Simulation summary

magnesium tantalum oxide (MgTa2O6) [P4_2/mnm] / DFT-r2SCAN / sum of the elastic compliance constants s11 and s12 at 0 K: 2.86 1/TPa / elastic compliance constant s13 at T = 0 K: -0.85 1/TPa / elastic compliance constant s33 at T = 0 K: 2.96 1/TPa
Ni3TeO6 [R3] / r2SCAN+U / sum of the elastic compliance constants s11 and s12 at 0 K: 2.90 1/TPa / elastic compliance constant s13 at T = 0 K: -1.21 1/TPa / elastic compliance constant s33 at T = 0 K: 4.73 1/TPa
SrSi2O5 [Cmce] / DFT-r2SCAN / elastic compliance constant s11 at T = 0 K: 2.70 1/TPa / elastic compliance constant s22 at T = 0 K: 3.13 1/TPa / elastic compliance constant s33 at T = 0 K: 5.60 1/TPa / elastic compliance constant s12 at T = 0 K: -0.74 1/TPa / elastic compliance constant s13 at T = 0 K: -0.38 1/TPa / elastic compliance constant s23 at T = 0 K: -0.47 1/TPa
calcium copper phosphide (CaCuP) [P6_3/mmc] / DFT-r2SCAN / sum of the elastic compliance constants s11 and s12 at 0 K: 4.75 1/TPa / elastic compliance constant s13 at T = 0 K: -1.72 1/TPa / elastic compliance constant s33 at T = 0 K: 10.7 1/TPa
α-HgS / r2SCAN+rVV10 / sum of the elastic compliance constants s11 and s12 at 0 K: 25.0 1/TPa / elastic compliance constant s13 at T = 0 K: -8.49 1/TPa / elastic compliance constant s33 at T = 0 K: 25.1 1/TPa
silver cadmium aluminum sulfide (AgCd2AlS4) [I-42m] / DFT-r2SCAN / sum of the elastic compliance constants s11 and s12 at 0 K: 19.4 1/TPa / elastic compliance constant s13 at T = 0 K: -14.6 1/TPa / elastic compliance constant s33 at T = 0 K: 35.6 1/TPa
barium rhodium boride (BaRh2B2) [I4/mmm] / DFT-r2SCAN / sum of the elastic compliance constants s11 and s12 at 0 K: 3.21 1/TPa / elastic compliance constant s13 at T = 0 K: -0.94 1/TPa / elastic compliance constant s33 at T = 0 K: 8.54 1/TPa
V3GeC [Cmcm] / DFT-r2SCAN / elastic compliance constant s11 at T = 0 K: 4.83 1/TPa / elastic compliance constant s22 at T = 0 K: 6.83 1/TPa / elastic compliance constant s33 at T = 0 K: 3.09 1/TPa / elastic compliance constant s12 at T = 0 K: -2.84 1/TPa / elastic compliance constant s13 at T = 0 K: -0.72 1/TPa / elastic compliance constant s23 at T = 0 K: -1.32 1/TPa
calcium ferrite-type SrIn2O4 / DFT-r2SCAN / elastic compliance constant s11 at T = 0 K: 5.70 1/TPa / elastic compliance constant s22 at T = 0 K: 4.42 1/TPa / elastic compliance constant s33 at T = 0 K: 5.44 1/TPa / elastic compliance constant s12 at T = 0 K: -1.01 1/TPa / elastic compliance constant s13 at T = 0 K: -1.81 1/TPa / elastic compliance constant s23 at T = 0 K: -1.43 1/TPa
CuGe2P3 [Imm2] / DFT-r2SCAN / elastic compliance constant s11 at T = 0 K: 7.68 1/TPa / elastic compliance constant s22 at T = 0 K: 6.23 1/TPa / elastic compliance constant s33 at T = 0 K: 9.80 1/TPa / elastic compliance constant s12 at T = 0 K: -0.15 1/TPa / elastic compliance constant s13 at T = 0 K: -3.52 1/TPa / elastic compliance constant s23 at T = 0 K: -2.46 1/TPa
strontium gadolinium oxide (SrGd2O4) [Pnma] / DFT-r2SCAN / elastic compliance constant s11 at T = 0 K: 8.60 1/TPa / elastic compliance constant s22 at T = 0 K: 4.95 1/TPa / elastic compliance constant s33 at T = 0 K: 5.77 1/TPa / elastic compliance constant s12 at T = 0 K: -2.00 1/TPa / elastic compliance constant s13 at T = 0 K: -1.15 1/TPa / elastic compliance constant s23 at T = 0 K: -1.56 1/TPa
NbAs [I41md] / DFT-r2SCAN / sum of the elastic compliance constants s11 and s12 at 0 K: 3.13 1/TPa / elastic compliance constant s13 at T = 0 K: -1.50 1/TPa / elastic compliance constant s33 at T = 0 K: 5.70 1/TPa